DFT results

adsorbed N2O → adsorbed N2 + adsorbed O on Ir(111) bearing 2.5 Me-amd ligands per nm², 1.61 nm² cell, Me-amd: N,N'-dimethylacetamidinate
functional: harmonic transition-state theory on r²SCAN+rVV10//rev-vdW-DF2
remark: the same calculation in rev-vdW-DF2 missed its lab check on clean surfaces' barriers
log₁₀ of the forward rate constant k_f (s⁻¹) at 200 °C: 12.6
log₁₀ of the forward rate constant k_f (s⁻¹) at 300 °C: 12.7
log₁₀ of the forward rate constant k_f (s⁻¹) at 400 °C: 12.8
base-10 logarithm of the per-site reverse rate constant in s⁻¹ at 300 °C and unit coverages: -4.9
log10 γ (reaction probability per gas-phase collision with the surface, no blocking by the layer, 300 °C): 0.0

reaction N2H4* → 2 NH2* on Ru(0001) precovered with 1.3 dmbd per nm², 1.59 nm² cell, dmbd: 2,3-dimethylbutadiene
functional: harmonic transition-state theory on rev-vdW-DF2
remark: this method missed its lab check on clean surfaces' barriers
log₁₀ of the forward rate constant k_f (s⁻¹) at 200 °C: 9.9
log₁₀ of the forward rate constant k_f (s⁻¹) at 300 °C: 10.4
log₁₀ of the forward rate constant k_f (s⁻¹) at 400 °C: 10.9
base-10 logarithm of the per-site reverse rate constant in s⁻¹ at 300 °C and unit coverages: -4.7

reaction MoO2(acac)2* → MoO2(CH3C(O)CC(CH3)O)(acac)* + H* on Mo(110) precovered with 3.4 C2H5 per nm², 1.75 nm² cell, acac: acetylacetonate
functional: harmonic transition-state theory on r²SCAN+rVV10//rev-vdW-DF2
remark: the same calculation in rev-vdW-DF2 missed its lab check on clean surfaces' barriers; may be too fast, as any rise to the separated fragments isn't counted
log₁₀ of the forward rate constant k_f (s⁻¹) at 200 °C: 6.3
log₁₀ of the forward rate constant k_f (s⁻¹) at 300 °C: 7.6
log₁₀ of the forward rate constant k_f (s⁻¹) at 400 °C: 8.4
log10 γ (reaction probability per gas-phase collision with the surface, no blocking by the layer, 300 °C): 0.0

reaction Rh(acac)(cod)* → Rh(acac)* + cod* on Rh(211) precovered with 7.9 NH per nm², 1.78 nm² cell, acac: acetylacetonate, cod: 1,5-cyclooctadiene
functional: harmonic transition-state theory on r²SCAN+rVV10//rev-vdW-DF2
remark: the same calculation in rev-vdW-DF2 missed its lab check on clean surfaces' barriers; the surface itself rearranges; the path may rise further; only an estimate, as no saddle converged; the slab's lower magnetic state isn't used; may be too fast, as any rise to the separated fragments isn't counted
log₁₀ of the forward rate constant k_f (s⁻¹) at 200 °C: -5.6
log₁₀ of the forward rate constant k_f (s⁻¹) at 300 °C: -2.5
log₁₀ of the forward rate constant k_f (s⁻¹) at 400 °C: -0.3
log10 γ (reaction probability per gas-phase collision with the surface, no blocking by the layer, 300 °C): -7.0